Formula & Symmetry & System & Theory & Remark & E_surf [J m-2] & lab value \\
\hline
(11-20) AgAu surface & P-6m2 & 10.1 Å film & SevenNet-0 (machine-learned potential) & - & 0.85 & - \\
(101) rutile GeO2 surface & P42/mnm & 9.7 Å film & PET-OMAD-S (machine-learned potential) & - & 1.61 & - \\
(11-20) WC-type MoN surface & - & 7.2 Å film & LDA & doubtful: it includes the strain energy of another functional's geometry & 2.50 & - \\
rock-salt KCl & Fm-3m & (001) surface, 15.6 Å film & WC & doubtful: it includes the strain energy of another functional's geometry & 0.11 & surface energy = 0.11 J/m² ((001) face, extrapolated to 0 K, cleavage or contact angle) \\